With PBEsol on rescaled r2SCAN geometries, we obtain for cleavage on the (-201) plane of Ga2O3 (space group C2/m) (β-gallia-type structure, axes b < c < a, β = 104°, cut between atomic planes 1.07 Å apart, with Ga outermost on both sides) (remark: not checked against measurements) an ideal work of separation W_sep to create two unrelaxed surfaces of 4.62 J m-2 and a σ_max of the rigid traction–separation curve (estimated at the r²SCAN peak position) of 33.0 GPa.
With r2SCAN, we obtain for cleavage along the (110) plane of tetragonal ruthenium dioxide (RuO2) (space group P4_2/mnm) (rutile-type structure, cut between atomic planes 0.70 Å apart, with O outermost on both sides) (remark: not checked against measurements; alternating moments, which are left out, would lower it) an ideal work of separation W_sep to create two unrelaxed surfaces of 3.34 J m-2, a σ_max of the rigid traction–separation curve of 31.4 GPa, a displacement jump at peak traction of 0.36 Å and an unrelaxed work of separation per bond broken of 2.05 eV.
With r2SCAN+rVV10 on r2SCAN geometries, we obtain for cleavage on the (211) plane of TiC (space group Fm-3m) (a cut that shares one atomic plane's atoms between the two sides, with C outermost on one side and Ti on the other) (remark: not checked against measurements; r2SCAN probably overstates the clean faces' magnetism; this cut was chosen for its relaxed work, and a flat one may break fewer bonds) an ideal work of separation W_sep to create two unrelaxed surfaces of 10.87 J m-2 and a σ_max of the rigid traction–separation curve (estimated at the r²SCAN peak position) of 65.4 GPa.
Calculations on cleavage along the (111) plane of cubic aluminum antimonide (AlSb) (space group F-43m) (cut between atomic planes 2.67 Å apart, with Al outermost on one side and Sb on the other) with r2SCAN (remark: not checked against measurements; may depend on the slab's thickness) yield an ideal work of separation W_sep to create two unrelaxed surfaces of 2.22 J m-2 and an unrelaxed work of separation per bond broken of 2.28 eV.